Calculated properties

formula	case	functional	remark	result
borophosphosilicate glass with three B and two P to 14 Si (modelled as Si28B6P4O75)	reaction B-O + HCl → B-Cl + H-O of one molecule with one B-O bond, at one 1.36 Å bond picked as typical, with the attacked B bonded to 3 O, and the leaving O to 1 B and 1 Si at an angle of 137° to the bond	transition-state theory on r2SCAN+rVV10	not checked against measurements; the glass is a bond-switching model; the attacked bond doesn't fully break; no tunnelling or back reaction	log10(A/s⁻¹) at 900 °C (ZPE term included in A) 13.1
amorphous SiN:H containing 20 at.% hydrogen (modeled as Si44N62H26)	reaction Si-H + NH3 → Si-NH2 + H2 of one molecule with one Si-H bond, for a single 1.48 Å bond chosen for its low-energy transition state, bond lengths at the attacked atom Si–H 1.48 Å and Si–N 1.72, 1.73 and 1.75 Å, departing H bound to 1 Si	transition-state theory on r2SCAN+rVV10	not checked against measurements; the glass is a bond-switching model; the highest of 2 saddles; rough, as the saddle's unstable mode wasn't resolved; no tunnelling or back reaction	log10(A/s⁻¹) at 900 °C (ZPE term included in A) 12.6
organosilica glass (SiCOH) with Si:CH3 = 3:1 (model composition Si30C10O55H30)	reaction Si-O + HF → Si-F + H-O of one molecule with one Si-O bond, one representative site, d(Si–O) = 1.61 Å, ∠Si–O–Si = 132°, attacked Si bound to 4 O, leaving O to 2 Si	transition-state theory on r2SCAN+rVV10	not checked against measurements; the glass is a bond-switching model; the highest of 2 saddles; no tunnelling or back reaction	log10(A/s⁻¹) at 900 °C (ZPE term included in A) 12.0
a-SiCN:H with 39 at.% H (modeled as Si36N22C28H54)	reaction Si-N + HF → Si-F + H-N of one molecule with one Si-N bond, at one 1.77 Å bond picked for a low transition state, with the attacked Si bonded to 1 H and 3 N, and the leaving N to 1 H and 2 Si at angles of 114° and 126° to the bond	transition-state theory on r2SCAN+rVV10	not checked against measurements; the glass is a bond-switching model; the highest of 2 saddles; no tunnelling or back reaction	log10(A/s⁻¹) at 25 °C (ZPE term included in A) 11.6; base-10 logarithm of the unimolecular rate constant in s⁻¹ for reaction of the pre-reactive complex at 400 °C 9.0; log10 of the reaction rate per bond in s⁻¹ at 400 °C, in equilibrium with the gas at 1 bar 7.4; log10(A/s⁻¹) at 400 °C (ZPE term included in A) 12.1; base-10 logarithm of the unimolecular rate constant in s⁻¹ for reaction of the pre-reactive complex at 900 °C 10.5; log10 of the reaction rate per bond in s⁻¹ at 900 °C, in equilibrium with the gas at 1 bar 6.6
PSG with a 1:8 P:Si atomic ratio (modeled as Si32P4O74)	reaction P-O + HCl → P-Cl + H-O of one molecule with one P-O bond, single reaction site chosen for low E_product, 1.58 Å bond, first shell of attacked P: 4 O, of leaving O: 1 P and 1 Si, θ(P–O–Si) = 143°	transition-state theory on r2SCAN+rVV10	not checked against measurements; the glass is a bond-switching model; rough, as the saddle's unstable mode wasn't resolved; no tunnelling or back reaction	log10(A/s⁻¹) at 25 °C (ZPE term included in A) 12.3; base-10 logarithm of the unimolecular rate constant in s⁻¹ for reaction of the pre-reactive complex at 400 °C -7.9; log10 of the reaction rate per bond in s⁻¹ at 400 °C, in equilibrium with the gas at 1 bar -14.5; log10(A/s⁻¹) at 400 °C (ZPE term included in A) 12.6; base-10 logarithm of the unimolecular rate constant in s⁻¹ for reaction of the pre-reactive complex at 900 °C 0.9; log10 of the reaction rate per bond in s⁻¹ at 900 °C, in equilibrium with the gas at 1 bar -6.0
Si40O40N18C10H14 model of amorphous SiOCN with 11 at.% hydrogen	reaction Si-O + NH3 → Si-NH2 + H-O of one molecule with one Si-O bond, at a representative 1.63 Å Si–O bond, attacked Si coordinated by 1 O, 2 N and 1 C, leaving O by 2 Si, Si–O–Si angle 114°	transition-state theory on r2SCAN+rVV10	not checked against measurements; the glass is a bond-switching model; no tunnelling or back reaction	log10(A/s⁻¹) at 25 °C (ZPE term included in A) 13.1; base-10 logarithm of the unimolecular rate constant in s⁻¹ for reaction of the pre-reactive complex at 400 °C -9.3; log10 of the reaction rate per bond in s⁻¹ at 400 °C, in equilibrium with the gas at 1 bar -11.4; log10(A/s⁻¹) at 400 °C (ZPE term included in A) 12.2; base-10 logarithm of the unimolecular rate constant in s⁻¹ for reaction of the pre-reactive complex at 900 °C -0.5; log10 of the reaction rate per bond in s⁻¹ at 900 °C, in equilibrium with the gas at 1 bar -4.4
vitreous Si2N2O	reaction Si-O + H2O → Si-OH + H-O of one molecule with one Si-O bond, at one Si–O–Si linkage of 120°, 1.63 Å breaking bond selected for a low-energy saddle point, target Si bonded to 3 O and 1 N, leaving O to 2 Si	transition-state theory on r2SCAN+rVV10	not checked against measurements; a learned potential made the glass; the attacked bond doesn't fully break; no tunnelling or back reaction	log10(A/s⁻¹) at 900 °C (ZPE term included in A) 13.4
organosilicate glass (SiCOH) with CH3/Si = 1 (Si22C22O33H66 model)	reaction Si-O + HF → Si-F + H-O of one molecule with one Si-O bond, one site selected for low final-state energy, d(Si–O) = 1.63 Å, ∠Si–O–Si = 135°, attacked Si with 3 O and 1 C neighbors, leaving O with 2 Si	transition-state theory on r2SCAN+rVV10	not checked against measurements; the glass is a bond-switching model; no tunnelling or back reaction	log10(A/s⁻¹) at 25 °C (ZPE term included in A) 12.9; base-10 logarithm of the unimolecular rate constant in s⁻¹ for reaction of the pre-reactive complex at 400 °C 5.6; log10 of the reaction rate per bond in s⁻¹ at 400 °C, in equilibrium with the gas at 1 bar 0.3; log10(A/s⁻¹) at 400 °C (ZPE term included in A) 12.5; base-10 logarithm of the unimolecular rate constant in s⁻¹ for reaction of the pre-reactive complex at 900 °C 8.4; log10 of the reaction rate per bond in s⁻¹ at 900 °C, in equilibrium with the gas at 1 bar 2.5
hydrogenated amorphous silicon carbonitride (SiCN:H) with 21% H (modelled as Si46N32C26H28)	reaction Si-N + HF → Si-F + H-N of one molecule with one Si-N bond, at one 1.73 Å bond picked as typical, with the attacked Si bonded to 2 N and 2 C, and the leaving N to 3 Si at angles of 121° and 122° to the bond	transition-state theory on r2SCAN+rVV10	not checked against measurements; the glass is a bond-switching model; the highest of 2 saddles; rough, as the saddle's unstable mode wasn't resolved; the attacked bond doesn't fully break; no tunnelling or back reaction	log10(A/s⁻¹) at 25 °C (ZPE term included in A) 11.4; log10(A/s⁻¹) at 400 °C (ZPE term included in A) 12.1; log10(A/s⁻¹) at 900 °C (ZPE term included in A) 12.3
vitreous Al2O3	reaction Al-O + NH3 → Al-NH2 + H-O of one molecule with one Al-O bond, representative scissile bond of 1.77 Å, attacked Al center 4-fold coordinated by O, departing O 3-fold by Al, angled 115° and 118° from that bond	transition-state theory on r2SCAN+rVV10	not checked against measurements; a learned potential made the glass; other bonds change too; includes the molecule's move from another atom, where it may react more easily; rough, as the saddle's unstable mode wasn't resolved; the attacked bond doesn't fully break; a higher saddle may lie on the way; no tunnelling or back reaction	log10(A/s⁻¹) at 25 °C (ZPE term included in A) 13.3; log10(A/s⁻¹) at 400 °C (ZPE term included in A) 13.1; log10(A/s⁻¹) at 900 °C (ZPE term included in A) 13.0
organosilicate glass (SiCOH) in porous form (methyl:Si = 2:3, cell formula Si27C18O45H54)	reaction Si-O + NH3 → Si-NH2 + H-O of one molecule with one Si-O bond, at one Si–O–Si linkage of 131°, 1.64 Å breaking bond selected for a low-energy saddle point, target Si bonded to 3 O and 1 C, leaving O to 2 Si	transition-state theory on r2SCAN+rVV10	not checked against measurements; the glass is a bond-switching model; no tunnelling or back reaction	log10(A/s⁻¹) at 900 °C (ZPE term included in A) 10.9
amorphous hydrogenated silicon carbide (a-SiC:H) containing 42 at.% hydrogen (Si40C44H60 model)	reaction Si-CH3 + HF → Si-F + CH4 of one molecule with one Si-CH3 bond, one representative site: d(Si–C) = 1.88 Å, attacked Si neighbors 4 C, leaving C neighbors 3 H + 1 Si, ∠Si–C–X = 106°, 108°, 120° from this bond	transition-state theory on r2SCAN+rVV10	not checked against measurements; the glass is a bond-switching model; no tunnelling or back reaction	log10(A/s⁻¹) at 25 °C (ZPE term included in A) 14.4; base-10 logarithm of the unimolecular rate constant in s⁻¹ for reaction of the pre-reactive complex at 400 °C -1.8; log10 of the reaction rate per bond in s⁻¹ at 400 °C, in equilibrium with the gas at 1 bar -6.1; log10(A/s⁻¹) at 400 °C (ZPE term included in A) 13.6; base-10 logarithm of the unimolecular rate constant in s⁻¹ for reaction of the pre-reactive complex at 900 °C 4.5; log10 of the reaction rate per bond in s⁻¹ at 900 °C, in equilibrium with the gas at 1 bar -0.8
BSG dielectric containing four boron atoms per 15 silicon atoms (represented by Si30B8O72)	reaction B-O + NH3 → B-NH2 + H-O of one molecule with one B-O bond, one representative bond, r = 1.36 Å, attacked atom B (neighbors O ×3), leaving atom O (neighbors B ×1, Si ×1, bond angle 143°)	transition-state theory on r2SCAN+rVV10	not checked against measurements; the glass is a bond-switching model; no tunnelling or back reaction	log10(A/s⁻¹) at 900 °C (ZPE term included in A) 13.6
a-SiOC (9 at.% C, H-free, Si42C10O64 supercell)	reaction Si-O + HF → Si-F + H-O of one molecule with one Si-O bond, at one Si–O–Si linkage of 125°, 1.7 Å breaking bond selected for a low-energy saddle point, target Si bonded to 3 O and 1 C, leaving O to 2 Si	transition-state theory on r2SCAN+rVV10	not checked against measurements; the glass is a bond-switching model; no tunnelling or back reaction	log10(A/s⁻¹) at 900 °C (ZPE term included in A) 12.0
vitreous HfSiO4	reaction Hf-O + H2 → Hf-H + H-O of one molecule with one Hf-O bond, for a single typical 2.07 Å bond, target Hf 6-fold coordinated by O, leaving O attached to 1 Si and 2 Hf at 100° and 141° to the bond	transition-state theory on r2SCAN+rVV10	not checked against measurements; a learned potential made the glass; rough, as the saddle's unstable mode wasn't resolved; the attacked bond doesn't fully break; no tunnelling or back reaction	log10(A/s⁻¹) at 25 °C (ZPE term included in A) 10.4; log10(A/s⁻¹) at 400 °C (ZPE term included in A) 10.9; log10(A/s⁻¹) at 900 °C (ZPE term included in A) 11.0
CH2-bridged OSG (SiCOH) with CH2 at 25% of the bridging sites (modeled as Si32C16O48H32)	reaction Si-O + HCl → Si-Cl + H-O of one molecule with one Si-O bond, at a typical Si–O–Si linkage of 140°, breaking bond 1.63 Å, target Si bonded to 3 O and 1 C, leaving O to 2 Si	transition-state theory on r2SCAN+rVV10	not checked against measurements; the glass is a bond-switching model; the attacked bond doesn't fully break; no tunnelling or back reaction	log10(A/s⁻¹) at 25 °C (ZPE term included in A) 11.2; base-10 logarithm of the unimolecular rate constant in s⁻¹ for reaction of the pre-reactive complex at 400 °C -1.5; log10 of the reaction rate per bond in s⁻¹ at 400 °C, in equilibrium with the gas at 1 bar -6.0; log10(A/s⁻¹) at 400 °C (ZPE term included in A) 11.8; base-10 logarithm of the unimolecular rate constant in s⁻¹ for reaction of the pre-reactive complex at 900 °C 4.4; log10 of the reaction rate per bond in s⁻¹ at 900 °C, in equilibrium with the gas at 1 bar -1.0